Calculated properties

Within revPBE, aluminum orthophosphate (AlPO4) [I-4, no. 82] is found to have a m_e* of 0.57 mₑ.

ordered Na0.75Li0.25S [P-3m1, no. 164] was studied in mBJ, where its m_e* equals 0.68 mₑ.

Within rVV10, Pb3SeO6 [Cmcm] (at 1.5 GPa) is found to have a m_e* of 0.53 mₑ.

SrLi4N2 [I41/amd, no. 141] (-1% biaxial strain in the (001) plane) was studied in GGA-PBEsol, where its m_e* equals 0.28 mₑ.

wurtzite-derived zinc silicon nitride (at 15 GPa) was studied in DFT-LDA, where its m_e* equals 0.39 mₑ.

W3MoS6Se2 [Imm2] (-2% biaxial strain in the (010) plane) was studied in GFN1-xTB (tight binding), where its m_e* equals 1.12 mₑ.

Within r2SCAN+rVV10, zirconium orthosilicate (ZrSiO4) [P21212, no. 18] (on the lattice of GeSiO4) is found to have a m_e* of 0.88 mₑ.

Within GGA-PBE, TlCsAs2F12 [P-1, no. 2] (-1.2% biaxial strain in the (001) plane) is found to have a m_e* of 1.05 mₑ.

ordered Mg0.25Cd0.25Zn0.5O [Imm2, no. 44] was studied in DFT-LDA (remark: doubtful: the cells may differ in a second way, such as a distortion that only some of them made, so their differences needn't come from the stated change), where its m_e* equals 0.21 mₑ.

Within r²SCAN, Sn3HfO8 [Pmmm, no. 47] (at 6 GPa) is found to have a m_e* of 0.23 mₑ.

Within GGA-PBE, ordered Cd0.25Zn0.75S0.75Te0.125Se0.125 [Pm, no. 6] (+3% biaxial strain in the (100) plane) is found to have a m_e* of 0.13 mₑ.

Within GGA-PBEsol, ZrAl2BaO6 [R32, no. 155] is found to have a m_e* of 1.07 mₑ.

Within DFT-LDA, CdHgZr2S6 [R32] (+1.6% biaxial strain in the (0001) plane) is found to have a m_e* of 0.38 mₑ.

ordered Zr0.25Ti0.75O2 [Cm, no. 8] (-3% biaxial strain in the (010) plane) was studied in vdW-DF-C09, where its m_e* equals 0.60 mₑ.

ordered Hf0.5Ti0.5O2 [P21/m, no. 11] (+1.2% biaxial strain in the (010) plane) was studied in GGA-PBE, where its m_e* equals 1.47 mₑ.

ordered In0.1Ga0.1Al0.8As [Cm, no. 8] (+1% biaxial strain in the (100) plane) was studied in GGA-PBE, where its m_e* equals 0.08 mₑ.